Calculations on a neutral In-on-P antisite in In5NP4 (I-4) (30-atom cell, from the pure elements) with HSE06 (remark: doubtful: it includes the strain energy of another functional's geometry) yield a formation energy of 2.92 eV.
With PBEsol+DMFT, we obtain for MnFe3 (P4/mmm) a largest lasting moment of a d shell in the paramagnet of 1.789 μB and a largest instantaneous moment of a d shell of 2.594 μB.
With PBEsol, we obtain for a neutral vacancy on the Ru sublattice (V_Ru) (site 4 of 4) in Rh2Ru4NbTa (Pmm2) (32 atoms/cell) a density of states within about 0.4 eV of the Fermi level of 0.946 states/eV per atom.
With LDA, we obtain for Cd4SeTe3 (Amm2) a bulk modulus of 47 GPa.
Calculations on a neutral Bi antisite on the In site (Bi_In) (4-fold site) in BiSnIn2Au2 (R3m) (supercell size: 24 atoms, reference: pure elements) with LDA (remark: doubtful: it includes the strain energy of another functional's geometry) yield a formation energy of 0.43 eV.
With HSE06, we obtain for a B-on-C substitution (B_C) in CrRbC2O6 (R-3) (sublattice concentration 1/8) a substitution energy of -0.75 eV.
With r2SCAN+SOC, we obtain for an ultrathin sheet of Mo3Ta2S10 (Cm) (2-layer-thick film) a work function of 6.05 eV.
With HSE06, we obtain for a N-on-Te substitution (N_Te) (site 2 of 2) in mitrofanovite Pt3Te4 (sublattice concentration 1/16) a density of states within about 0.4 eV of the Fermi level of 0.264 states/eV per atom.
With HSE06, we obtain for Rh substituting for Bi in rhombohedral BiFeO3 (R3c) (1 in 8) a lattice constant a of 5.517 Å, a lattice constant c of 13.92 Å, a mean distance from the doped site to its 6 nearest neighbours of 2.135 Å and a change in volume per atom of -2.575 %.
With r²SCAN, we obtain for InNiY (P-62m) a lattice constant a of 7.434 Å, a lattice constant c of 3.767 Å, a density of 7.251 g/cm³, a mean distance to the nearest neighbour of 2.788 Å and a mean distance from Y to its 11 nearest neighbours of 3.100 Å. Measurements on it find a = 7.486, c = 3.784 Å (Fe2P type).
Calculations on Mo2V3ZrGe4 (Amm2) with r²SCAN yield a bulk modulus of 179 GPa.
Calculations on GaIn4Te3Se2 (0 1 0) (R3m) (8.4 Å thick) with HSE06 yield a calculated band gap of 0.00 eV.
With PBEsol, we obtain for Sn6Cu4AuCo (P-3m1) a density of states within about 0.4 eV of the Fermi level of 0.428 states/eV per atom, a shear modulus (Hill average) of 41.71 GPa, a Young's modulus (Hill average) of 109.9 GPa, an elastic constant C11 of 141.2 GPa, an elastic constant C12 of 84.49 GPa and an elastic constant C13 of 72.93 GPa.
Calculations on NaK2P (P63mc) with PBEsol (remark: doubtful: the cell and its end members may not have kept one structure) yield an energy of mixing from Na3P and K3P in the P63/mmc structure of 40.84 meV/atom.
With r²SCAN, we obtain for a neutral Tl antisite on the Pt site (Tl_Pt) (11-fold site) in TlPt5P (P4/mmm) (28 atoms/cell) a density of states within about 0.4 eV of the Fermi level of 0.319 states/eV per atom.
Calculations on HgCu2SiSSe3 (0 1 0) (Cm) (8.0 Å thick) with LDA yield an ionization potential of 5.63 eV.